DFT results

SiH2I adsorbed on Si-terminated Mo3Si(110) precovered with 3.7 N(CH3)2 per nm², 1.35 nm² cell; rev-vdW-DF2 (remark: this method missed its lab check on clean surfaces; an adsorbed state may be short-lived; the search may have missed a lower arrangement of the layer); change in adsorption energy from the clean surface (positive if weaker) 0.20 eV
SiH3SiH2 adsorbed on Si-terminated IrSi(011) (axes b < a < c) precovered with 2.5 CH2CHCH2 per nm², 1.57 nm² cell; RPBE//rev-vdW-DF2 (remark: the same calculation in rev-vdW-DF2 missed its lab check on clean surfaces; an adsorbate has partly split); change in adsorption energy from the clean surface (positive if weaker) 0.78 eV
H₂O adsorbate on the Ru(10-15) slab with a pre-existing adlayer of 1.8 Cp rings/nm², slab area 1.69 × 10⁻¹⁴ cm² per cell; optB88-vdW//rev-vdW-DF2 (remark: the same calculation in rev-vdW-DF2 missed its lab check on clean surfaces; the clean surface's cell may differ in width); change in adsorption energy from the clean surface (positive if weaker) 0.14 eV
NO adsorbed on Mo(110) precovered with 2.9 (CH3)3CN per nm², 1.75 nm² cell; RPBE//rev-vdW-DF2 (remark: the same calculation in rev-vdW-DF2 missed its lab check on clean surfaces; the clean surface's cell may differ in width); change in adsorption energy from the clean surface (positive if weaker) 0.22 eV
SiH3SiH2SiH2 adsorbed on Ni/Si-terminated NiSi(111) precovered with 1.3 iPr-amd per nm², 1.54 nm² cell, iPr-amd: N,N'-diisopropylacetamidinate; rev-vdW-DF2 (remark: this method missed its lab check on clean surfaces; the clean surface's cell may differ in width); change in adsorption energy from the clean surface (positive if weaker) 0.09 eV
MoO₂Cl₂ adsorbed on the Cl-precovered (4.8 nm⁻²), Si-terminated (112) surface of tetragonal MoSi₂, slab area 1.24 × 10⁻¹⁴ cm² per cell; r2SCAN+rVV10//rev-vdW-DF2 (remark: the same calculation in rev-vdW-DF2 missed its lab check on clean surfaces; the surface itself rearranges; the layer rearranges into a higher form than its reference, and a lower one may exist; an adsorbed state may be short-lived); change in adsorption energy from the clean surface (positive if weaker) 0.69 eV
chd adsorbed on Rh(111) precovered with 1.3 hfac per nm², 1.57 nm² cell, chd: 1,3-cyclohexadiene, hfac: hexafluoroacetylacetonate; rev-vdW-DF2 (remark: this method missed its lab check on clean surfaces; the clean surface's cell may differ in width); change in adsorption energy from the clean surface (positive if weaker) -0.23 eV
SiH₂I₂* on NbSi₂(10-12) (Si-terminated) with 16.3 F per nm² pre-adsorbed, slab area 1.53 × 10⁻¹⁴ cm² per cell; rev-vdW-DF2 (remark: this method missed its lab check on clean surfaces; the surface itself rearranges; it may split as it lands; an adsorbate has partly split; an adsorbed state may be short-lived; the layer has a lower arrangement that the search missed; may include a further rebuilding of the surface; it binds differently on the clean surface); change in adsorption energy from the clean surface (positive if weaker) 1.17 eV
TiCl₄(ads) on Al₃Ti(110) (Al-term., 5.7 C₂H₅/nm² preadsorbed), slab area 1.4 × 10⁻¹⁴ cm² per cell; rev-vdW-DF2 (remark: this method missed its lab check on clean surfaces; it binds differently on the clean surface); change in adsorption energy from the clean surface (positive if weaker) 1.97 eV
SiHI2 adsorbed on Si-terminated CoSi2(111) precovered with 3.4 (EtCp) per nm², 1.49 nm² cell; rev-vdW-DF2 (remark: this method missed its lab check on clean surfaces; an adsorbed state may be short-lived; the layer has a lower arrangement that the search missed; the clean surface's cell may differ in width); change in adsorption energy from the clean surface (positive if weaker) 1.01 eV